crystal; symmetry; theory; calculated least direct gap [eV]; calculated band gap with spin-orbit coupling [eV]
trigonal CeCu₂P₂; No. 164; HSE06; 1.16; 0.85